formula  symmetry  case  functional  remark  result
ordered SrHf0.5Zr0.5O3(1 0 0) slab  I4/m  5.7 Å film  optB88-vdW  -  theoretical smallest valence-to-conduction band gap at the same k-point 4.120 eV
ordered CsTlBr0.5Cl2.5  I4mm  -  MACE-MPA-0 (machine-learned potential)  -  volume per atom 37.6 A^3/atom
ordered Sc0.6In0.4N  C2/m  -  PBEsol  -  lowest optical phonon frequency at Γ (imaginary shown as negative) 114.1 cm⁻¹
CrB  Cmcm  (001) surface, 8.7 Å film  PBEsol  doubtful  D(E) averaged from about 0.2 eV below to about 0.2 eV above EF 0.933 states/eV per atom